Formula & Symmetry & Case & Functional & Result \\
\hline
Rh₂As & Fm3̄m, cubic & (111) slab & RPA, on RPBE's structures & adsorption energy of CO in the random phase approximation -0.81 eV \\
Sn₃WO₆ & C2/c, monoclinic & - & r2SCAN & heat of formation -1.64 eV atom⁻¹ \\
Ti₃VN & P2/m, monoclinic & - & r2SCAN & computed energy gap 0.00 eV \\
Ruddlesden-Popper Sr₂MoO₄ & - & - & r2SCAN+rVV10 & V/N 14.0 Å3/atom \\
HfVB4 & P6/mmm & dilute Sn solute & r2SCAN & Sn solution energy E_sol 4.09 eV; solution energy of Sn at the solubility limit 4.09 eV; Sn-induced volume change per dopant atom 3.3 Å^3 \\
Ti₂GaN & P6₃/mmc, hexagonal & - & r2SCAN & elongation ratio of the Wulff shape 1.41; Wulff shape flatness 1; fraction of the Wulff shape covered by the predominant {hkl} family 45 %; ⟨γ⟩_Wulff 2.01 J/m²; formation energy at a particle size of 5 nm -1.117 eV atom⁻¹; equilibrium morphology sphericity 0.93 \\
LiSr3RuO6 & R-3c & (01-12) surface & r2SCAN & IP 3.05 eV \\
CuAlTeSe & I2₁2₁2₁, orthorhombic & - & HSE06 & V/N 24.8 Å3/atom \\